amorphous SiO2 surface with OH at an areal density of 4.1 nm⁻², V atom (in ClOV; bonded to O and Cl, and to 2 O of the surface) of the adsorbed product of the step O-H* + O-VOCl2* → (O)2VOCl* + HCl (earlier: VOCl3 binds at O-H and loses Cl as HCl), coverage = 0.69/nm2 | PBEsol ΔSCF on r2SCAN+rVV10 geometries (remark: not checked against measurements; one small patch, and a learned potential made the glass; the surface is metastable, as it has a lower form; the product may have lower forms; less sure, as electrons probably drifted into a level that the hole pulls down; less sure for a transition metal in a compound) | V 2p3/2 XPS chemical shift with respect to V bound to O and 3 Cl in gas-phase VOCl3 -0.57 eV